First-principles data

When HfO6ScSr2 (space group C2/m) is calculated with HSE06, the calculated VBM–CBM gap is 0.00 eV.